DFT results

Task: estimate the r²SCAN result for hafnium incorporated on the zirconium sublattice (13-fold site) in Zr6ZnN (space group #2) (substitution level 1/18).
Answer: cell length a 5.092 angstrom, lattice constant b 5.768 angstrom, unit-cell edge length c 5.927 angstrom, mean dopant–nearest-neighbour distance 2.213 angstrom and per-atom volume change ΔV/V0 -0.259 %